Calculated properties

Formula & System & Functional & Remark & Result \\
\hline
α-cristobalite SiO2(101) with 4.9 single silanols per nm² & reaction O-GaCl2* + H2O → O-GaCl(OH)* + HCl (co-reactant's ligand exchange; following O-H* + GaCl3 → O-GaCl2* + HCl; the grafted Ga is bonded to one O and one OH of the surface), 1.63 nm² cell & RPBE//r2SCAN+rVV10 & not checked against measurements & pre-reaction adsorption energy (negative = energetically favorable) -0.49 eV; energy of the separated products relative to the separated reactants 0.40 eV; E(adsorbed products before desorption) − E(separated reactants) 0.58 eV; desorption energy of the gaseous byproduct -0.18 eV \\
Si(100)(2×1) with two F atoms per dimer (one on each Si) & etch step F2(g) → F (on a further Si) + F (on the site's neighbour Ge and the site's own Si), with the surface's Ge-Si (the named bond) parted (the first reaction of F2 near the Si-Ge back bond of (*Ge)2(*GeF)SiF; Ge in place of three of the site's Si neighbours), 1.18 nm² cell & HSE06-D3(BJ)//r2SCAN+rVV10 & not checked against measurements & energy of adsorption before reaction (negative = favourable) 0.00 eV; ΔE (separated reactants → product) -5.52 eV \\
Si$_{0.5}$Ge$_{0.5}$(100) with Si–OH and Ge–H on every dimer, alternating between the two sides of the row & etch step (*Ge)2(*GeH)Si(OH) + HF(g) → (*Ge)2SiF(OH) + *GeH2 (HF breaking the Si-Ge dimer bond), at the Si that starts bonded to O at 1.66, Ge at 2.39, Ge at 2.39 and Ge at 2.46 Å, whose 2.46 Å bond breaks, 1.22 nm² cell & HSE06-D3(BJ)//r2SCAN+rVV10 & not checked against measurements; one random arrangement of the alloy & energy of adsorption before reaction (negative = favourable) -0.60 eV; ΔE (separated reactants → product) -1.28 eV \\
4H-SiC(000-1), with one H on each top C atom & etch step (*Si)3CH + H(g) → (*Si)2CH2 + *Si• (H• breaking the C-Si back bond, from the C side), 0.98 nm² cell & rev-vdW-DF2//r2SCAN+rVV10 & not checked against measurements; on the hexagonally stacked one of this polytype's two terraces & energy of adsorption before reaction (negative = favourable) -0.09 eV; ΔE (separated reactants → product) 0.22 eV \\
LiF(100) slab & ligand transfer F* + Hhfac → hfac* + HF, which hands hfac to a top Li atom (originally bonded to 5 F), 1.18 nm² cell & RPBE//r2SCAN+rVV10 & not checked against measurements & adsorption energy of the reactant in the initial state, negative when bound 0.58 eV; ΔE$_{rxn}$ (separated reactants → separated products, lowest-energy surface configuration found) 1.11 eV \\
C(100)-(2×1):H diamond, singly H-terminated dimer atoms & etch step (*C)CH3 + H(g) → *C• + CH4(g) (H• breaking the last C-C back bond; once the site has reacted with 2 H2), 1.01 nm² cell & r2SCAN+rVV10 & not checked against measurements & adsorption energy of the reactant in the initial state, negative when bound -0.10 eV; net reaction energy including product desorption, relative to the separated reactants -4.00 eV; energy of reaction from the isolated reactants to the adsorbed products, without desorption -4.15 eV; desorption energy of the product molecule 0.15 eV \\
hydroxylated monoclinic HfO$_{2}$ (-111) with terminal and bridging OH densities of 2.3 and 2.3 nm⁻² respectively & reaction O-H* + AlHMe2 → O-AlMe2* + H2 (first ligand exchange), 1.31 nm² cell & HSE06-D3(BJ)//r2SCAN+rVV10 & not checked against measurements & pre-reaction adsorption energy (negative = energetically favorable) -2.82 eV; energy of the separated products relative to the separated reactants -3.10 eV; E(adsorbed products before desorption) − E(separated reactants) -3.20 eV; desorption energy of the gaseous byproduct 0.10 eV \\
hydroxylated α-Al$_{2}$O$_{3}$(0001) surface with 15.3 nm⁻² of bridging OH & reaction O-H* + Pt(MeCp)Me3 → O-Pt(MeCp)Me2* + CH4 (first ligand exchange), 1.37 nm² cell & r2SCAN+rVV10 & not checked against measurements & pre-reaction adsorption energy (negative = energetically favorable) -0.78 eV; energy of the separated products relative to the separated reactants -0.33 eV; final-state energy with the by-product desorbed, referenced to the isolated reactants (best site found) -0.94 eV; E(adsorbed products before desorption) − E(separated reactants) -0.54 eV; desorption energy of the gaseous byproduct 0.21 eV \\
hydroxylated (001) surface of anatase TiO$_{2}$, bearing 4.7 terminal OH groups per square nanometre & reaction O-Ti(C5Me5)(OMe)2* + H2O → O-Ti(C5Me5)(OH)(OMe)* + MeOH (co-reactant's ligand exchange; following O-H* + Ti(C5Me5)(OMe)3 → O-Ti(C5Me5)(OMe)2* + MeOH; the grafted Ti is bonded to one O of the surface), 1.28 nm² cell & r2SCAN+rVV10 & not checked against measurements & ΔE$_{ads}$ before reaction (negative if bound) -0.90 eV; overall reaction energy, from separated reactants to separated products 0.01 eV; energy of reaction from isolated reactants to adsorbed products, before any product desorbs -0.28 eV; desorption energy E$_{des}$ (gaseous product) 0.29 eV \\
pristine β-Ga$_{2}$O$_{3}$(010) & etch step CF3I(g) → CF3 (on 1 O) + I (on 2 Ga), with the surface's Ga-O formed, and Ga-O and Ga-O parted (CF3I breaking its C-I bond), 1.37 nm² cell & HSE06-D3(BJ)//r2SCAN+rVV10 & not checked against measurements; the surface is metastable, as it has a lower form & energy of adsorption before reaction (negative = favourable) -0.95 eV; ΔE (separated reactants → product) -3.48 eV \\
Ge(111) surface with each topmost Ge atom bonded to one H atom & etch step (*Ge)SiBr3 + HCl(g) → *GeH + SiBr3Cl(g) (HCl breaking the last Si-Ge back bond), 1.25 nm² cell & HSE06-D3(BJ)//r2SCAN+rVV10 with a ωB97M-V cluster correction & not checked against measurements & energy of adsorption before reaction (negative = favourable) -0.23 eV; energy of the separated products relative to the separated reactants -0.05 eV; ΔE$_{rxn}$ from isolated reactants to adsorbed products (before desorption) -0.50 eV; desorption energy E$_{des}$ of the volatile product 0.45 eV \\
clean GaAs(110) & reaction AsH3(g) → AsH2* + H* (dissociative adsorption; AsH2 goes to the Al atom and H to the As atom) at two bonded surface atoms (bare Al and bare As), 1.35 nm² cell & ωB97M-V//r2SCAN+rVV10 & not checked against measurements & ΔE$_{ads}$ before reaction (negative if bound) -0.82 eV; reaction energy ΔE, separated reactants → product -0.34 eV; reaction energy at the most stable site found, from separated reactants to product -0.93 eV \\
β-ZrF$_{4}$(100) slab with one ZrF$_{4}$ unit added & ligand transfer F* + AlCl(CH3)2 → Cl* + AlF(CH3)2, which hands Cl to the added Zr atom (originally bonded to 6 F; already with 2 Cl in place of as many F), 1.54 nm² cell & ωB97M-V//r2SCAN+rVV10 & not checked against measurements & adsorption energy of the reactant in the initial state, negative when bound -1.72 eV; net reaction energy including product desorption, relative to the separated reactants 0.20 eV; energy of reaction from the isolated reactants to the adsorbed products, without desorption -0.89 eV; desorption energy of the product molecule 1.09 eV; ΔE$_{rxn}$ (separated reactants → separated products, lowest-energy surface configuration found) 0.08 eV \\
β-Si3N4(0001) with 6.0 NH2 and 6.0 NH per nm² & etch step (*N)2SiF2 + HBr(g) → (*N)SiBrF2 + *NH (HBr breaking the Si-N back bond; once the site has reacted with 1 HF; the site also has a dative bond to *NH2), 1.50 nm² cell & HSE06-D3(BJ)//r2SCAN+rVV10 & not checked against measurements; a proton is already shared or passed in the adsorbed state & adsorption energy of the reactant in the initial state, negative when bound -1.42 eV \\
clean rutile-type GeO$_{2}$(110) & etch step *Ge + *OH + HBr(g) → *Ge-Br + H2O(g) (HBr turning OH into H2O; once the site has reacted with 1 HBr), 1.07 nm² cell & rev-vdW-DF2//r2SCAN+rVV10 & not checked against measurements; sensitive to the slab's thickness & energy of adsorption before reaction (negative = favourable) -0.54 eV; energy of the separated products relative to the separated reactants 1.34 eV; ΔE on going from isolated reactants to isolated products at the preferred site among those tested 0.62 eV; ΔE$_{rxn}$ from isolated reactants to adsorbed products (before desorption) -0.65 eV \\
clean (110) face of InP & reaction GaCl3(g) → GaCl2* + Cl* (dissociative adsorption; GaCl2 goes to the P atom and Cl to the In atom) at two bonded surface atoms (bare In and bare P), 1.47 nm² cell & HSE06-D3(BJ)//r2SCAN+rVV10 & not checked against measurements & ΔE$_{ads}$ before reaction (negative if bound) -2.71 eV; reaction energy ΔE, separated reactants → product -2.13 eV \\
clean (10-10) face of GaN & reaction N2H4(g) → N2H3* + H* (dissociative adsorption; N2H3 goes to the Ga atom and H to the N atom) at two top atoms that face each other across a trough (bare Ga and bare N), 1.32 nm² cell & HSE06-D3(BJ)//r2SCAN+rVV10 & not checked against measurements & ΔE$_{ads}$ before reaction (negative if bound) -2.11 eV; reaction energy ΔE, separated reactants → product -2.59 eV \\
ZnF2(110) & ligand transfer F* + SnCl4 → Cl* + SnFCl3, which hands Cl to a top Zn atom (originally bonded to 5 F), 1.65 nm² cell & HSE06-D3(BJ)//r2SCAN+rVV10 & not checked against measurements & adsorption energy of the reactant in the initial state, negative when bound -1.21 eV; energy of reaction from the isolated reactants to the adsorbed products, without desorption -1.51 eV; ΔE$_{rxn}$ (separated reactants → separated products, lowest-energy surface configuration found) 0.13 eV \\
clean InN(000-1)-2×2 with In adatoms & reaction SiH4(g) → SiH3* + H* (dissociative adsorption; SiH3 goes to the N rest atom and H to the In adatom) at an adatom and the nearest rest atom (bare In and bare N), 1.30 nm² cell & r2SCAN+rVV10 & not checked against measurements & ΔE$_{ads}$ before reaction (negative if bound) -0.77 eV; reaction energy ΔE, separated reactants → product -3.27 eV \\
pristine GaP(110) surface & etch step *Ga + *PH2 + HCl(g) → *Ga-Cl + PH3(g) (HCl turning PH2 into PH3; once the site has reacted with 2 HCl), 1.25 nm² cell & HSE06-D3(BJ)//r2SCAN+rVV10 & not checked against measurements & adsorption energy of the reactant in the initial state, negative when bound -0.45 eV; net reaction energy including product desorption, relative to the separated reactants 0.88 eV; energy of the separated products relative to the separated reactants, at the most favourable site found -0.53 eV; energy of reaction from the isolated reactants to the adsorbed products, without desorption -0.32 eV \\
fluorinated m-ZrO$_{2}$(-111), F areal density 18.0 × 10¹⁴ cm⁻² & ligand transfer F* + SiBr4 → Br* + SiFBr3, which hands Br to a top Zr atom (originally bonded to 5 F and 3 O), 1.33 nm² cell & r2SCAN+rVV10 & not checked against measurements; the starting site has a lower form; the surface is metastable, as it has a lower form & adsorption energy of the reactant in the initial state, negative when bound -0.51 eV; energy of reaction from the isolated reactants to the adsorbed products, without desorption -0.19 eV; ΔE$_{rxn}$ (separated reactants → separated products, lowest-energy surface configuration found) -0.13 eV \\
otherwise bare AlSb(110) & reaction PH3(g) + Cl* → PH2* + HCl(g) (exchange with a surface group; the molecule's H atom bonds to the surface group's Cl atom, and the rest of the molecule stays on the surface) at a surface Al atom, a neighbouring Sb bears H, 1.61 nm² cell & HSE06-D3(BJ)//r2SCAN+rVV10 & not checked against measurements & ΔE$_{ads}$ before reaction (negative if bound) -1.34 eV; overall reaction energy, from separated reactants to separated products 1.00 eV \\
LaF$_{3}$(0001) slab & ligand transfer F* + AlCl(CH3)2 → CH3* + AlFCl(CH3), which hands CH3 to a top La atom (originally bonded to 9 F; already with 1 CH3 in place of as many F), 1.33 nm² cell & RPBE//r2SCAN+rVV10 & not checked against measurements & adsorption energy of the reactant in the initial state, negative when bound -0.53 eV; energy of reaction from the isolated reactants to the adsorbed products, without desorption 0.95 eV \\
clean GaSb(110) & etch step NF3(g) → F (on 1 Ga) + NF2 (on 1 Sb) (NF3 breaking its N-F bond), 1.58 nm² cell & rev-vdW-DF2//r2SCAN+rVV10 & not checked against measurements & energy of adsorption before reaction (negative = favourable) -0.15 eV; ΔE (separated reactants → product) -2.11 eV \\